Calculated properties

compound; symmetry; functional; calculated direct band gap [eV]; calculated E_g (with SOC) [eV]
YSF; Pnma; DFT-HSE06; 4.49; 4.16